cubic double perovskite barium magnesium tungstate, F dopant on an O site (FO) by r²SCAN with HSE06 band edges (remark: further charges may be stable) => ZPL for capture of a valence-band hole (initial charge state 0) 3.38 eV, Franck-Condon shift d_FC for capture of a hole by a center of charge 0 0.99 eV, mean phonon energy ħω for hole capture at q = 0 77 meV, S (Huang–Rhys, lower bound) for h⁺ capture at q = 0 12.9, classical nonradiative hole-trapping barrier (defect charge 0 before capture) 1.43 eV, PL peak position for radiative hole capture by the 0 charge state 2.39 eV